First-principles data

SrNi4SbAs2 in P4/mmm, neutral Ni-on-As antisite, 32-atom cell, from the pure elements; SOGGA (remark: doubtful: it includes the strain energy of another functional's geometry); formation energy E<sub>f</sub>: 2.2 eV
monoclinic Mg<sub>2</sub>Zn<sub>4</sub>S<sub>5</sub>Se in Cm, no. 8, neutral vacancy on the Mg sublattice (VMg) (site 1 of 2), relative to the pure elements, supercell of 36 atoms; r2SCAN+D3(BJ)-ATM; formation energy E<sub>f</sub>: 6.2 eV
tetragonal SrScAs in P4/nmm, no. 129, neutral Sc on the As site (ScAs), relative to the pure elements, supercell of 48 atoms; PBEsol; formation energy E<sub>f</sub>: 4.9 eV
monoclinic Ga<sub>2</sub>Te<sub>2</sub>BrI in Cm, no. 8, neutral I on the Br site (IBr), relative to the pure elements, supercell of 36 atoms; vdW-DF2 (remark: doubtful: it includes the strain energy of another functional's geometry); formation energy E<sub>f</sub>: 0.5 eV
rhombohedral ordered BaGa<sub>0.5</sub>Al<sub>0.5</sub> in R3m, no. 160, neutral vacancy on the Al sublattice (VAl), relative to the pure elements, supercell of 28 atoms; PBEsol; formation energy E<sub>f</sub>: 1.4 eV
tetragonal HfTi<sub>2</sub>C<sub>2</sub>N in I4mm, no. 107, neutral vacancy on the C sublattice (VC) (next to 4 Hf and 2 Ti), relative to the pure elements, supercell of 30 atoms; r2SCAN; formation energy E<sub>f</sub>: 1.1 eV
hexagonal Mg<sub>2</sub>Zr<sub>3</sub>Pd<sub>3</sub> in P6<sub>3</sub>/mcm, no. 193, neutral Mg on the Zr site (MgZr), relative to the pure elements, supercell of 32 atoms; MACE-MPA-0 (machine-learned potential); formation energy E<sub>f</sub>: 0.1 eV
monoclinic In<sub>2</sub>GaAlSb<sub>4</sub> in Pm, no. 6, neutral vacancy on the Al sublattice (VAl) (site 1 of 2), relative to the pure elements, supercell of 32 atoms; HSE06 (remark: doubtful: it includes the strain energy of another functional's geometry); formation energy E<sub>f</sub>: 3.2 eV
trigonal Nb<sub>3</sub>TiC<sub>2</sub>Sn<sub>2</sub> in P3m1, no. 156, neutral Ti on the Nb site (TiNb) (site 3 of 3), relative to the pure elements, supercell of 32 atoms; HSE06 (remark: doubtful: it includes the strain energy of another functional's geometry); formation energy E<sub>f</sub>: -0.5 eV
tetragonal Ca<sub>2</sub>RuRh<sub>3</sub>Si<sub>4</sub> in P-4m2, no. 115, neutral vacancy on the Ca sublattice (VCa), relative to the pure elements, supercell of 30 atoms; MACE-MPA-0 (machine-learned potential); formation energy E<sub>f</sub>: 3.3 eV
tetragonal Y<sub>2</sub>Pd<sub>2</sub>Ga in P4/mbm, no. 127, neutral vacancy on the Pd sublattice (VPd), relative to the pure elements, supercell of 30 atoms; optPBE-vdW (remark: doubtful: it includes the strain energy of another functional's geometry); formation energy E<sub>f</sub>: 1.4 eV
tetragonal Pt<sub>4</sub>PdAu in P4/mmm, no. 123, neutral Pt on the Au site (PtAu), relative to the pure elements, supercell of 24 atoms; PET-MAD-S 1.6 (machine-learned potential); formation energy E<sub>f</sub>: -0.1 eV
rhombohedral Mg<sub>2</sub>RuGa<sub>3</sub> in R-3m, no. 166, neutral Ga on the Ru site (GaRu), relative to the pure elements, supercell of 24 atoms; SevenNet-0 (machine-learned potential); formation energy E<sub>f</sub>: 1.8 eV
trigonal Ga<sub>6</sub>As<sub>5</sub>Sb in P3m1, no. 156, neutral vacancy on the As sublattice (VAs) (site 2 of 5), relative to the pure elements, supercell of 36 atoms; MACE-MPA-0+D3(BJ) (machine-learned potential); formation energy E<sub>f</sub>: 2.7 eV
triclinic Sn<sub>5</sub>Ge<sub>2</sub>Si<sub>5</sub> in P1, no. 1, neutral Ge on the Sn site (GeSn) (site 2 of 5), relative to the pure elements, supercell of 24 atoms; AM05 (remark: doubtful: it includes the strain energy of another functional's geometry); formation energy E<sub>f</sub>: -0.1 eV
rhombohedral LaY<sub>4</sub>Se<sub>5</sub> in R-3m, no. 166, neutral interstitial N atom (N<sub>i</sub>), relative to the pure elements, supercell of 30 atoms; HSE06 (remark: doubtful: it includes the strain energy of another functional's geometry); formation energy E<sub>f</sub>: -1.2 eV
CaY3Ag4 in P4/mmm, neutral Ag-on-Y antisite (site 2 of 3), 32-atom cell, from the pure elements; TM (remark: doubtful: it includes the strain energy of another functional's geometry); formation energy E<sub>f</sub>: 1.1 eV
tetragonal MgPd<sub>4</sub>Zn<sub>2</sub>Ga in P4/mmm, no. 123, neutral vacancy on the Ga sublattice (VGa), relative to the pure elements, supercell of 32 atoms; PBEsol; formation energy E<sub>f</sub>: 1.8 eV
orthorhombic Sc<sub>3</sub>InO<sub>2</sub> in Pmmn, no. 59, neutral vacancy on the O sublattice (VO), relative to the pure elements, supercell of 24 atoms; HSE06 (remark: doubtful: it includes the strain energy of another functional's geometry); formation energy E<sub>f</sub>: 6.2 eV
TiRuAgAl in I-4m2, neutral Ru-on-Ag antisite, 36-atom cell, from the pure elements; r2SCAN; formation energy E<sub>f</sub>: -2.0 eV
cubic RhPtGe in F-43m, no. 216, neutral vacancy on the Pt sublattice (VPt), relative to the pure elements, supercell of 24 atoms; PBEsol; formation energy E<sub>f</sub>: 1.7 eV
Fe3CoPtNi3 in Fmmm, neutral Pt vacancy, 32-atom cell, from the pure elements; r2SCAN; formation energy E<sub>f</sub>: 2.5 eV
La4InCl5 in P-1, neutral La vacancy (next to 4 Cl and 2 In), 30-atom cell, from the pure elements; HSE06 (remark: doubtful: it includes the strain energy of another functional's geometry); formation energy E<sub>f</sub>: 1.0 eV
hexagonal Ti<sub>6</sub>TaAlC<sub>4</sub> in P-6m2, no. 187, neutral vacancy on the C sublattice (VC) (site 2 of 2), relative to the pure elements, supercell of 48 atoms; HSE06 (remark: doubtful: it includes the strain energy of another functional's geometry); formation energy E<sub>f</sub>: 2.2 eV
rhombohedral Y<sub>2</sub>IrNi<sub>3</sub> in R-3m, no. 166, neutral vacancy on the Ni sublattice (VNi), relative to the pure elements, supercell of 24 atoms; SevenNet-0 (machine-learned potential); formation energy E<sub>f</sub>: 1.5 eV
tetragonal KMg<sub>4</sub>Sb<sub>3</sub> in P4/mmm, no. 123, neutral vacancy on the K sublattice (VK), relative to the pure elements, supercell of 32 atoms; PBEsol; formation energy E<sub>f</sub>: 2.4 eV
CaMgP in I4/mmm, neutral P vacancy, 30-atom cell, from the pure elements; r2SCAN+D4; formation energy E<sub>f</sub>: 3.9 eV
trigonal NbW<sub>3</sub>S<sub>5</sub>Se<sub>3</sub> in P3m1, no. 156, neutral vacancy on the S sublattice (VS) (site 2 of 5), relative to the pure elements, supercell of 36 atoms; rev-vdW-DF2; formation energy E<sub>f</sub>: 3.7 eV
tetragonal V<sub>5</sub>Mo<sub>4</sub> in I4/mmm, no. 139, neutral interstitial N atom (N<sub>i</sub>), 27-atom supercell, Mo-rich conditions; r2SCAN; formation energy E<sub>f</sub>: -2.3 eV
tetragonal TiCo<sub>8</sub> in I4/mmm, no. 139, neutral vacancy on the Co sublattice (VCo) (next to 11 Co and 1 Ti), 27-atom supercell, Ti-rich conditions; r2SCAN+rVV10 (remark: doubtful: it includes the strain energy of another functional's geometry); formation energy E<sub>f</sub>: 1.8 eV
Nb3Co in Pm-3n, neutral Nb-on-Co antisite, 32-atom cell, Nb-rich; PBEsol; formation energy E<sub>f</sub>: 0.6 eV
rhombohedral Mg<sub>4</sub>Rh<sub>2</sub>AuCu in R-3m, no. 166, neutral vacancy on the Rh sublattice (VRh), relative to the pure elements, supercell of 32 atoms; optB88-vdW (remark: doubtful: it includes the strain energy of another functional's geometry); formation energy E<sub>f</sub>: 0.3 eV